Simulation summary

At the optB86b-vdW level, N_O (3-fold site) in fergusonite yttrium niobate (N doping level: 6.25%) shows a net spin magnetic moment per cell of 1 μ_B and a maximum local spin moment of 0.467 μ_B.

According to AM05, neutral V_Ta (site 2 of 2) in LaYTa2O8 (C2, no. 5) (24-site supercell) has a net spin magnetic moment per cell of 1 μ_B and a maximum local spin moment of 0.383 μ_B.